Calculated properties

According to r²SCAN+rVV10, SiMe4 adsorbed on Si(111), with one Cl on each top Si atom (intact molecule, surface coverage 0.87 nm^-2) (remark: not checked against measurements) has an energy of adsorption, negative when adsorption is favorable of -0.29 eV.
At the HSE06-D3//r²SCAN+rVV10 level, MoF6 adsorbed on hydroxylated wurtzite ZnO(0001), with 5.6 bridging OH per nm² (coverage 0.92 per nm², intact) (remark: not checked against measurements; partly dissociated, with a bond stretched by over 18%; the slab has an unscreened polarization field; a bond of the surface opens) shows an energy of adsorption, negative when adsorption is favorable of -3.25 eV.
According to r²SCAN+rVV10, CHF₃ on the clean bixbyite Y₂O₃(111) surface (intact molecule, surface coverage 0.52 nm^-2) (remark: not checked against measurements) has an energy of adsorption, negative when adsorption is favorable of -0.77 eV.
At the rev-vdW-DF2//r²SCAN+rVV10 level, ZrCp(NMe2)3 adsorbed on fluorinated rutile SnO2(110), with 4.7 terminal F and 4.7 bridging F per nm² (intact molecule, surface coverage 0.78 nm^-2) (remark: not checked against measurements; the gap nearly closes, so it's sensitive to the cell and method; a lower structure may have been missed; depends on the slab's thickness; at best metastable, as a reacted form is lower in r2SCAN+rVV10) shows an energy of adsorption, negative when adsorption is favorable of -2.20 eV.
At the rev-vdW-DF2 level, Ru(acac)2(CO)2 adsorbed on Ru(0001) precovered with 23.9 B per nm² (1.59 nm² cell, acac: acetylacetonate) (remark: this method missed its lab check on clean surfaces; the surface itself rearranges; the search may have missed a lower arrangement of the layer) shows an E_ad (negative = bound) of -1.96 eV and a shift in adsorption energy vs. the clean surface (positive if weaker) of 0.92 eV.
According to rev-vdW-DF2, Pt(CH3)2(CO)2 adsorbed on Si-terminated PtSi(011) (axes b < a < c) precovered with 3.8 N(CH3)2 per nm² (simulation cell of 1.58 nm² in the surface plane) (remark: this method missed its lab check on clean surfaces) has an E_ad (negative = bound) of -0.74 eV.
At the HSE06-D3//r²SCAN+rVV10 level, Zr(NEtMe)4 adsorbed on a free monolayer of WS2 (intact molecule, surface coverage 0.72 nm^-2) (remark: not checked against measurements) shows an energy of adsorption, negative when adsorption is favorable of -1.29 eV.
According to optB88-vdW//rev-vdW-DF2, Rh(EtCp)(cod) adsorbed on Rh(100) (cod: 1,5-cyclooctadiene) (remark: the same calculation in rev-vdW-DF2 missed its lab check; an adsorbed state has a lower form, perhaps behind a barrier) has an E_ad (negative = bound) of -1.99 eV and a formation energy relative to Rh(s), CH₄(g) and H₂(g) of 13.00 eV.